1. Cd6HgS5Se2 (No. 160), point defect V_S (q = 0) (site 3 of 5), supercell of 42 atoms: DFT-HSE06 computed largest Eg near the Fermi energy 1.077 eV, computed gap between the highest occupied and lowest unoccupied levels 1.077 eV
2. Cd5Hg3Te8 (Cm): HISS computed largest Eg near the Fermi energy 1.038 eV, computed gap between the highest occupied and lowest unoccupied levels 1.038 eV
3. In3Ga2AlN6 (No. 3), point defect P_N (next to 2 Ga and 2 In), 1 out of 12: LAK computed largest Eg near the Fermi energy 1.010 eV, computed gap between the highest occupied and lowest unoccupied levels 1.010 eV
4. Zr2Br3Cl3 (No. 189), point defect F_Cl, 1 out of 9: PBE0-1/3 (remark: doubtful) computed largest Eg near the Fermi energy 2.387 eV